Simulation summary

1. chalcopyrite AgInSe2 (I-42d): HSE06 calculated maximum gap around the Fermi energy 0.939 eV, calculated ε(lowest unoccupied) − ε(highest occupied) 0.939 eV; vs experiment: band gap = 1.18 eV
2. Be2ZnTe3 (Cc, no. 9): HSE06 calculated minimum direct band gap 3.109 eV
3. MoPt2, (001) film, about 12 Å thick: PBEsol DOS near E_F (about ±0.2 eV) 0.852 states/eV per atom
4. Co2AuSn4 (R-3m): MACE-MPA-0 (machine-learned potential) formation energy -0.12 eV atom⁻¹